Calculated properties

We ran r2SCAN+rVV10 on K3GdP2S8 (P21) and found that its shortest P–S distance is 2.01 Å, its shortest Gd–S distance is 2.80 Å and its shortest K–S distance is 3.17 Å.
When Rb2LaPaTe4 (P2/m, #10) is calculated with r2SCAN+rVV10, the per-atom electron population of the occupied Pa(5f) states is 1.9, the Pa 5f-band center vs. E_F (occupied states) is -0.66 eV, the per-atom electron population of the occupied Te(5s) states is 1.7, the Te 5s-band center vs. E_F (occupied states) is -11.50 eV, the per-atom electron population of the occupied Te(5p) states is 4.7 and the Te 5p-band center vs. E_F (occupied states) is -3.17 eV.